Simulation summary

Within r2SCAN, Nb3CrRu4 [Im-3m] is found to have a net magnetic moment μ of 0.5 μB per atom.
Within HISS, MnIn [P6/mmm] is found to have a net magnetic moment μ of 2.1 μB per atom.
ZrWFe2 [P4/mmm] was studied in LDA, where its net magnetic moment μ equals 0.5 μB per atom.
Within r2SCAN, ordered Fe2As0.5P0.5 [Imma] (remark: not the ground state) is found to have a net magnetic moment μ of 1.1 μB per atom.
Within LDA+U, VSe2 [P42/mnm] is found to have a net magnetic moment μ of 0.4 μB per atom.
VSnO4 [I41md] was studied in vdW-DF-cx, where its net magnetic moment μ equals 0.2 μB per atom.
MoHf2S6 [R-3] was studied in rVV10, where its net magnetic moment μ equals 0.2 μB per atom.
LaTi2SnC [P4/mmm] was studied in LDA, where its net magnetic moment μ equals 0.1 μB per atom.
Within rVV10, PtVTe3S [P3m1] is found to have a net magnetic moment μ of 0.3 μB per atom.
Mn2NiSi [P4/mmm] was studied in PBEsol, where its net magnetic moment μ equals 1.0 μB per atom.
NbVMn2 [Fm-3m] (on the lattice of NbVMo2) was studied in mBEEF (remark: doubtful: the run may have ended in a false, metastable or unconverged electronic or spin state), where its net magnetic moment μ equals 1.6 μB per atom.
CoNi2Ga [P4/mmm] (keeping the PtNi2Ga lattice) was studied in PBEsol, where its net magnetic moment μ equals 0.5 μB per atom.
Within LDA, Ba2OsBiO6 [R-3] (remark: not the ground state) is found to have a net magnetic moment μ of 0.3 μB per atom.
MnTaGaC [P-3m1] was studied in rev-vdW-DF2, where its net magnetic moment μ equals 0.6 μB per atom.
Measurements on FePt3 (disordered fcc, Fm-3m) find a saturation moment per atom of 1 μB (disordered by cold working, low temperature). L12 FePt3 was studied in AM05 (remark: not the ground state), where its net magnetic moment μ equals 1.1 μB per atom.
Co2Fe3 [C2/m] was studied in rev-vdW-DF2, where its net magnetic moment μ equals 2.2 μB per atom.
FeIr2Rh2 [Cm] was studied in BLYP (remark: not the ground state), where its net magnetic moment μ equals 0.7 μB per atom.
TiBrCl2 [P1] was studied in r2SCAN+D3(BJ), where its net magnetic moment μ equals 0.2 μB per atom.
MnFe5 [P2/m] was studied in HSE06, where its net magnetic moment μ equals 3.1 μB per atom.
FeSc3N [Pm-3m] was studied in LDA (remark: doubtful), where its net magnetic moment μ equals 0.2 μB per atom.
ErCu4Zn [F-43m] (on the lattice of ScCu4Zn) was studied in r2SCAN, where its net magnetic moment μ equals 0.5 μB per atom.
Within HSE06, BaVNiP2 [I-4m2] (ε_biax = +0.8% in the (110) plane) is found to have a net magnetic moment μ of 0.2 μB per atom.
CmCo2 [Fd-3m] (in the CmPt2 lattice) was studied in PBEsol, where its net magnetic moment μ equals 3.0 μB per atom.
CaVZnF6 [P312] was studied in TASK, where its net magnetic moment μ equals 0.3 μB per atom.